Simulation summary

With RPBE//rev-vdW-DF2, we obtain for adsorbed SiBr2I2 on the Mo–Si-terminated t-MoSi2(110) surface (t = tetragonal) (remark: the same calculation in rev-vdW-DF2 missed its lab check) a surface binding energy of the adsorbate, E_b (negative if bound) of -1.31 eV and a formation energy relative to HBr(g), SiH4(g), HI(g) and H2(g) of -3.78 eV. With rev-vdW-DF2, we obtain for CH3(ads) on Ru(0001) precovered with cyclopentadienyl (Cp) groups at 1.9 per nm² (1.59 nm² cell) (remark: this method missed its lab check on clean surfaces) a surface binding energy of the adsorbate, E_b (negative if bound) of -2.32 eV. With rev-vdW-DF2//r2SCAN+rVV10, we obtain for iPrOH adsorbed on chlorinated rutile TiO2(110), with 2.6 terminal Cl and 2.6 bridging Cl per nm² (coverage 0.87 per nm², intact) (remark: not checked against measurements; depends on the slab's thickness) an adsorption energy, negative when adsorption is favourable of -1.41 eV. Calculations on Rh(hfac)(CO)2 adsorbed on Rh(111) precovered with 15.9 Zn per nm² (1.57 nm² cell, hfac: hexafluoroacetylacetonate) with rev-vdW-DF2 (remark: this method missed its lab check on clean surfaces) yield a surface binding energy of the adsorbate, E_b (negative if bound) of -0.95 eV and a change in E_ads with respect to the pristine surface (positive = less strongly bound) of 2.43 eV. With HSE06-D3//r2SCAN+rVV10, we obtain for MeOH adsorbed on GaN(10-10), with one F on each top Ga and one H on each top N (coverage 1.01 per nm², intact) (remark: not checked against measurements) an adsorption energy, negative when adsorption is favourable of -0.80 eV. Calculations on SiH4 adsorbed on a silicon-terminated CoSi2(111) slab precovered with 9.9 chlorine atoms per nm² (1.12 nm² cell) with RPBE//rev-vdW-DF2 (remark: the same calculation in rev-vdW-DF2 missed its lab check on clean surfaces; the surface itself rearranges; the layer has a lower arrangement that the search missed; may include a further rebuilding of the surface) yield a surface binding energy of the adsorbate, E_b (negative if bound) of 0.09 eV and a change in E_ads with respect to the pristine surface (positive = less strongly bound) of 0.00 eV. Calculations on Si2Cl6_ad on the mixed Co–Si termination of CoSi(100) already covered by Si adatoms at an areal density of 13.7 nm⁻² (1.17 nm² cell) with optB88-vdW//rev-vdW-DF2 (remark: the same calculation in rev-vdW-DF2 missed its lab check on clean surfaces) yield a surface binding energy of the adsorbate, E_b (negative if bound) of -0.79 eV. With r2SCAN+rVV10//rev-vdW-DF2, we obtain for WO2Cl2_ad on the Si termination of tetragonal WSi2(112) already bearing O adatoms at an areal density of 12.1 nm⁻² (1.24 nm² cell) (remark: the same calculation in rev-vdW-DF2 missed its lab check on clean surfaces; the surface itself rearranges; the layer rearranges into a higher form than its reference, and a lower one may exist; an adsorbed state may be short-lived; it may split as it lands; may include a further rebuilding of the surface) a surface binding energy of the adsorbate, E_b (negative if bound) of -1.93 eV and a change in E_ads with respect to the pristine surface (positive = less strongly bound) of 1.39 eV. Calculations on Mo(CO)6 on the fluorinated rutile SnO2(110) surface carrying 4.7 terminal and 4.7 bridging F atoms per nm² (coverage 0.78 per nm², intact) with rev-vdW-DF2//r2SCAN+rVV10 (remark: not checked against measurements; the gap nearly closes, so it's sensitive to the cell and method; depends on the slab's thickness) yield an adsorption energy, negative when adsorption is favourable of -0.73 eV. With r2SCAN+rVV10//rev-vdW-DF2, we obtain for BHF2 on the (111) surface of platinum (remark: the same calculation in rev-vdW-DF2 missed its lab check; some starts fell apart, so it may be short-lived) a surface binding energy of the adsorbate, E_b (negative if bound) of -0.15 eV and a formation energy referenced to gas-phase HF, BH3 and H2 of -3.17 eV. Calculations on Al(Me-amd)(C2H5)2 on RuAl(110) terminated by both Al and Ru (Me-amd: N,N'-dimethylacetamidinate) with optB88-vdW//rev-vdW-DF2 (remark: the same calculation in rev-vdW-DF2 missed its lab check) yield a surface binding energy of the adsorbate, E_b (negative if bound) of -2.32 eV and a ΔE_form (ref. Al(s), CH4(g), NH3(g), H2(g)) of 3.50 eV. Calculations on acetic acid adsorbed on bare 4H-SiC(11-20) (coverage 0.93 per nm², intact) with ωB97M-V//r2SCAN+rVV10 (remark: the same calculation in r2SCAN+rVV10 missed its lab check; at best metastable, as a reacted form is lower in r2SCAN+rVV10) yield an adsorption energy, negative when adsorption is favourable of -2.40 eV. With RPBE//rev-vdW-DF2, we obtain for HI adsorbed on Ir(111) already carrying 2.9 CH2CHCH2 adsorbates per square nanometre (1.03 nm² cell) (remark: the same calculation in rev-vdW-DF2 missed its lab check on clean surfaces; an adsorbed state may be short-lived) a surface binding energy of the adsorbate, E_b (negative if bound) of 0.00 eV and a change in E_ads with respect to the pristine surface (positive = less strongly bound) of 0.09 eV. Calculations on ClF3 on the chlorinated monoclinic HfO2(-111) slab, terminal Cl at 2.3 nm⁻² and bridging Cl at 6.9 nm⁻² (coverage 0.76 per nm², intact) with HSE06-D3//r2SCAN+rVV10 (remark: not checked against measurements; partly dissociated, with a bond stretched by over 18%; at best metastable, as a reacted form is lower in r2SCAN+rVV10) yield an adsorption energy, negative when adsorption is favourable of -0.46 eV. Calculations on SiMe3Cl adsorbed on α-quartz SiO2(0001) with 9.7 F per nm² (coverage 0.70 per nm², intact) with r2SCAN+rVV10 (remark: not checked against measurements) yield an adsorption energy, negative when adsorption is favourable of -0.33 eV. With rev-vdW-DF2, we obtain for Cu(iPr-amd) adsorbed on Al-terminated θ-CuAl2(001) precovered with 5.5 C2H5 per nm² (1.83 nm² cell, iPr-amd: N,N'-diisopropylacetamidinate) (remark: this method missed its lab check on clean surfaces; the surface itself rearranges; the layer rearranges into a higher form than its reference, and a lower one may exist; an adsorbed state may be short-lived) a surface binding energy of the adsorbate, E_b (negative if bound) of -2.26 eV and a change in E_ads with respect to the pristine surface (positive = less strongly bound) of 2.05 eV. Calculations on CH3C(CH2)CH3/D0_23-ZrAl3(110) (Al-terminated) with rev-vdW-DF2 (remark: this method missed its lab check) yield a surface binding energy of the adsorbate, E_b (negative if bound) of -0.89 eV and an E_form using CH4 gas and H2 gas as references of 2.41 eV. Calculations on WF6 on clean tetragonal SrTiO3(001) with an outermost SrO layer (coverage 0.83 per nm², intact) with RPBE-D3//r2SCAN+rVV10 (remark: not checked against measurements; the real surface's reconstruction is left out) yield an adsorption energy, negative when adsorption is favourable of -3.79 eV. With ωB97M-V//r2SCAN+rVV10, we obtain for Sn(NMe2)4 adsorbed on Si(100)-(2×1), with one NH2 and one H on each dimer, and every NH2 on the same side of the row (coverage 0.85 per nm², intact) (remark: not checked against measurements) an adsorption energy, negative when adsorption is favourable of -0.88 eV. Calculations on SiMe4 adsorbed on bare GaAs(110) (coverage 0.74 per nm², intact) with RPBE-D3//r2SCAN+rVV10 (remark: the same calculation in r2SCAN+rVV10 missed its lab check) yield an adsorption energy, negative when adsorption is favourable of -0.41 eV. With optB88-vdW//rev-vdW-DF2, we obtain for CH3N(CH3)CH2C(CH3)O adsorbed on the O-precovered (6.4 nm⁻²), Al/Ni-terminated NiAl(110) surface (0.94 nm² cell) (remark: the same calculation in rev-vdW-DF2 missed its lab check on clean surfaces; the surface itself rearranges; the layer rearranges into a higher form than its reference, and a lower one may exist; the search may have missed a lower arrangement of the layer) a surface binding energy of the adsorbate, E_b (negative if bound) of -2.27 eV and a change in E_ads with respect to the pristine surface (positive = less strongly bound) of -0.57 eV. Calculations on atomic Cl adsorbed on Si-terminated NbSi2(10-12) precovered with 3.9 SiCl per nm² (1.53 nm² cell) with rev-vdW-DF2 (remark: this method missed its lab check on clean surfaces) yield a surface binding energy of the adsorbate, E_b (negative if bound) of -3.31 eV and a change in E_ads with respect to the pristine surface (positive = less strongly bound) of 0.42 eV. With r2SCAN+rVV10//rev-vdW-DF2, we obtain for AlI3 adsorbed on the I-precovered (3.3 nm⁻²), Al/Co-terminated CoAl(110) surface (0.91 nm² cell) (remark: the same calculation in rev-vdW-DF2 missed its lab check on clean surfaces; the slab's lower magnetic state isn't used) a surface binding energy of the adsorbate, E_b (negative if bound) of -2.93 eV. Calculations on SiH4 on acac-precovered Mo(321) (1.8 acac/nm²) (1.67 nm² cell, acac: acetylacetonate) with rev-vdW-DF2 (remark: this method missed its lab check on clean surfaces; an adsorbed state may be short-lived; it may split as it lands; the layer has a lower arrangement that the search missed) yield a surface binding energy of the adsorbate, E_b (negative if bound) of -1.70 eV. Calculations on atomic I adsorbed on Ni/Si-terminated NiSi(111) precovered with 1.9 (EtCp) per nm² (1.54 nm² cell) with r2SCAN+rVV10//rev-vdW-DF2 (remark: the same calculation in rev-vdW-DF2 missed its lab check on clean surfaces) yield a surface binding energy of the adsorbate, E_b (negative if bound) of -3.00 eV. With r2SCAN+rVV10//rev-vdW-DF2, we obtain for SiH2Cl2 adsorbed on Si-terminated PtSi(011) (axes b < a < c) precovered with 3.8 CH3 per nm² (1.58 nm² cell) (remark: the same calculation in rev-vdW-DF2 missed its lab check on clean surfaces) a surface binding energy of the adsorbate, E_b (negative if bound) of -0.45 eV and a change in E_ads with respect to the pristine surface (positive = less strongly bound) of -0.05 eV. With rev-vdW-DF2//r2SCAN+rVV10, we obtain for trisilylamine adsorbed on Ge(100)-(2×1), with one OH and one H on each dimer, and every OH on the same side of the row (coverage 0.78 per nm², intact) (remark: not checked against measurements; at best metastable, as a reacted form is lower in r2SCAN+rVV10) an adsorption energy, negative when adsorption is favourable of -0.57 eV. With rev-vdW-DF2, we obtain for ethanol on bare ZrN(100) (coverage 0.73 per nm², intact) (remark: the same calculation in r2SCAN+rVV10 missed its lab check) an adsorption energy, negative when adsorption is favourable of -0.89 eV. With rev-vdW-DF2//r2SCAN+rVV10, we obtain for BCl3 on hydroxyl-covered α-Al2O3 (0001) with μ1-OH and bridging OH densities of 5.1 and 5.1 nm⁻², respectively (coverage 0.73 per nm², intact) (remark: not checked against measurements; at best metastable, as a reacted form is lower in r2SCAN+rVV10) an adsorption energy, negative when adsorption is favourable of -1.18 eV. Calculations on ZrCp(NMe2)3 adsorbed on bare bixbyite Y2O3(111) (coverage 0.52 per nm², intact) with r2SCAN+rVV10 (remark: not checked against measurements) yield an adsorption energy, negative when adsorption is favourable of -2.93 eV. With r2SCAN+rVV10//rev-vdW-DF2, we obtain for H2O adsorbed on Al/Cu-terminated η2-CuAl(001) (axes b < c < a) (remark: the same calculation in rev-vdW-DF2 missed its lab check) a surface binding energy of the adsorbate, E_b (negative if bound) of -0.89 eV. Calculations on SiI3CH3(ads) on the mixed Si–Ti termination of C54-TiSi2(131) (unit cell edges a < b < c) with rev-vdW-DF2 (remark: this method missed its lab check; an adsorbate has partly split; some starts fell apart, so it may be short-lived) yield a surface binding energy of the adsorbate, E_b (negative if bound) of -2.74 eV and a formation energy relative to CH4(g), SiH4(g), HI(g) and H2(g) of -4.70 eV.